Computed values

Formula	Symmetry	Case	Method	Remark	Energy of formation [eV]
Ti$_2$Cu$_3$Al$_3$	Pmmm	neutral point defect Cu$_{Ti}$, 32-atom cell, μ$_i$ = μ$_i$(pure element)	DFT-PBEsol	-	0.96
Ti5MoCo4	P4/mmm	neutral Ti vacancy (site 1 of 3), 40-atom cell, from the pure elements	DFT-PBEsol	-	2.53
Sc$_4$GeCBi	P2$_1$/m	neutral point defect Ge$_{i}$, 28-atom cell, μ$_i$ = μ$_i$(pure element)	rev-vdW-DF2	doubtful: it includes the strain energy of another functional's geometry	0.78
CaIr4Zn8	I4/mmm	neutral Ca-on-Ir antisite, 26-atom cell, from the pure elements	optB88-vdW	doubtful: it includes the strain energy of another functional's geometry	1.56
SrNiSi$_2$	R3m	neutral point defect V$_{Sr}$, 32-atom cell, μ$_i$ = μ$_i$(pure element)	DFT-r2SCAN	-	2.42
Ba$_5$BiAs$_2$	I4/mcm	neutral point defect V$_{Ba}$ (4-fold site), 32-atom cell, μ$_i$ = μ$_i$(pure element)	DFT-r2SCAN	-	0.84
Pt$_5$Cu$_3$	P1	neutral point defect V$_{Pt}$ (site 4 of 5), supercell of 24 atoms, under copper-rich conditions	DFT-HSE06	doubtful: it includes the strain energy of another functional's geometry	1.27
Ge$_4$Si$_{11}$C	Cm	neutral point defect V$_{Si}$ (site 2 of 11), 32-atom cell, μ$_i$ = μ$_i$(pure element)	DFT-HSE06	doubtful: it includes the strain energy of another functional's geometry	3.17
Pt$_2$Ni$_6$Ge$_3$Si$_5$	Pm	neutral point defect V$_{Ni}$ (site 5 of 6), 32-atom cell, μ$_i$ = μ$_i$(pure element)	DFT (LDA)	doubtful: it includes the strain energy of another functional's geometry	1.83
TiTaIr$_2$Co$_4$	Pmm2	neutral point defect Ta$_{Ti}$, 32-atom cell, μ$_i$ = μ$_i$(pure element)	rev-vdW-DF2	doubtful: it includes the strain energy of another functional's geometry	0.28
Pb$_7$STe$_6$	C2/m	neutral point defect V$_{Pb}$ (site 3 of 4), 42-atom cell, μ$_i$ = μ$_i$(pure element)	DFT-r2SCAN	-	2.23
Ga$_4$PAs$_3$	P-4m2	neutral point defect V$_{P}$, 32-atom cell, μ$_i$ = μ$_i$(pure element)	PET-OMat-S (machine-learned potential)	-	2.93